free-standing brookite TiO2(100) slab with 6 cation layers, indexed on a 9.2 × 5.4 × 5.1 Å cell, with 1 HCl taken up on each face per 28 Å² cell by one-shot HSE06 on r2SCAN+rVV10 orbitals and geometries (remark: not checked against measurements; sensitive to the arrangement of H; one-shot gaps come out too wide in this compound; the k-mesh can miss a band edge) → χ (mean of both faces) 4.95 eV, calculated electronic band gap (counting any surface states) 4.20 eV